| formula | symmetry | system | functional | remark | result | observed |
|---|---|---|---|---|---|---|
| RuNi | R-3m | (10-10) surface, 3.8 Å film | DFT (r2SCAN) | - | average DOS within approximately ±0.2 eV of the Fermi level 1.968 states/eV per atom | - |
| ordered Sb₂S₁.₅Te₁.₅ | - | neutral missing Sb atom (next to 5 S and 1 Te) in a sheet, 20-atom supercell, elemental reference states | PBE+D3 | doubtful: it includes the strain energy of another functional's geometry | formation energy 1.81 eV | - |
| AlGa₅P₃As₃ | Pm, #6 | Bi-for-As substitution (site 2 of 3), 1 out of 6 | DFT-PBEsol | - | substitutional energy 1.51 eV | - |
| YC₂ | Immm, #71 | Ca-for-Y substitution, 1-in-8 doping, with +1% equibiaxial strain parallel to (100) | DFT-PBE | - | average DOS within approximately ±0.4 eV of the Fermi level 0.258 states/eV per atom | - |
| Cs2Y2Hg2Se5S | Amm2 | - | vdW-DF-cx | - | ΔEf -1.47 eV per atom | - |
| Al₄Sb₂AsP | P4̄2m, #111 | - | MS2 | - | calculated largest energy gap near the Fermi level 1.047 eV; calculated HOMO-LUMO gap 1.047 eV | - |
| NiSi | Pmmn, #59 | Ge-for-Si substitution, 1 out of 16 | DFT (LDA) | doubtful: it includes the strain energy of another functional's geometry | substitutional energy 0.73 eV | - |
| CsRbCl2 | P4/mmm | Sr substituting for Rb, under +2% of biaxial strain in the (001) plane, 1 in 8 | DFT (LDA) | - | calculated largest energy gap near the Fermi level 4.082 eV; calculated HOMO-LUMO gap 0.000 eV | - |
| Cd₂NF(112̄0) | R3̄m, #166 | 6.9 Å slab | AM05 | - | γ_surf 1.09 J/m^2 | - |
| beta-Sn₃N₄ | - | S-for-N substitution (site 2 of 2), 1 out of 16 | DFT-PBE | - | unit-cell parameter c 3.540 angstrom; doped-site bond distance d_avg, averaged over the 3 nearest neighbours 2.563 angstrom; per-atom volume change ΔV/V0 1.667 % | - |
| hcp Ir(101̄0) | - | 9.5 Å slab | DFT-PBE | - | average DOS within approximately ±0.2 eV of the Fermi level 1.209 states/eV per atom | - |
| ordered ZnSe₀.₂Te₀.₈(100) | Imm2, #44 | 6.4 Å slab | PBE+D3 | - | IP 5.19 eV | - |
| Pb₃SnS₄ | Pm3̄m, #221 | - | MS2 | doubtful: it includes the strain energy of another functional's geometry | ΔEf -0.49 eV per atom | - |
| Bi2O2Se | I4/mmm | (101) surface, 11.1 Å film | revPBE+D3(BJ) | - | IP 4.24 eV | Bi2O2Se (I4/mmm): ionisation energy 5.1 eV (n-type, valence band level) |
| Al₃Co | P4/mmm, #123 | Mn-for-Co substitution, 1 out of 8 | DFT (LDA) | doubtful: it includes the strain energy of another functional's geometry | substitutional energy 1.24 eV | - |
| As₂Sb₂S₃Te₃ | C2/m, #12 | - | DFT-PBE | - | cell volume per atom 28.6 Å3/atom | - |